Calculations on the reaction Ti-O + HBr → Ti-Br + H-O of one molecule with one Ti-O bond in amorphous TiO2 (at one 1.92 Å bond picked for a low transition state, with the attacked Ti bonded to 5 O, and the leaving O to 3 Ti at angles of 101° and 131° to the bond, in the product) with r2SCAN+rVV10 (remark: a learned potential made the glass; other bonds change too; the molecule falls apart with no barrier; the attacked bond doesn't fully break) yield an interatomic distance from the attacked Ti center to the leaving-group O of 2.14 Å, an interatomic distance from the attacked Ti center to the Br of the reacting molecule of 2.88 Å, a Br–H distance (Br from the molecule, H the transferred atom) of 2.15 Å and an interatomic distance between the departing O and the migrating H of 1.00 Å.